DFT results

With MS-PBEl, we obtain for the (11-20) Nb2CSb surface (R-3m) (film thickness 8.2 Å) a vacuum work function of 3.87 eV.

Calculations on an Au_Pd center in SrPd4Al8 (C2/m) (substituted fraction x = 1/8) with PBEsol yield a D(E) averaged from about 0.4 eV below to about 0.4 eV above EF of 0.274 states/eV per atom.